Simulation summary

crystal  case  functional  remark  shortest Al-O bond distance [angstrom]  d_max(Al–O) [angstrom]  Al–N bond length to the adsorbate [angstrom]
bare amorphous Al2O3  surface Al atom (bonded to 3 O, and to N of the adsorbate; 0.2 Å below the adsorbate-free surface's top heavy atom) beside intact adsorbed NH3, coverage 0.90 per nm²  r2SCAN+rVV10  one small patch, and a learned potential made the glass  1.69  1.80  2.00